HfZr2SSe5 in P3m1
functional: rVV10
hole effective mass (harmonic mean over directions): 0.264 m₀

Al3GaSiO8 in Cm
functional: DFT-r2SCAN
remark: doubtful
hole effective mass (harmonic mean over directions): 4.992 m₀

triclinic BaBS₃ in P1, no. 1
functional: AM05
remark: doubtful
hole effective mass (harmonic mean over directions): 1.861 m₀

tetragonal rubidium lanthanum fluoride RbLaF₄ in P4/mmm, no. 123
functional: TM
remark: doubtful
hole effective mass (harmonic mean over directions): 2.756 m₀